Calculated properties

compound & symmetry & theory & result \\
\hline
InAl3As4 & P-43m & derived from a search for surface states (r2SCAN) & surface-to-bulk band gap ratio (semilocal DFT) 73 % \\
stillwellite-type BaBAsO₅ & - & HSE06 hybrid DFT & calculated energy gap 5.85 eV \\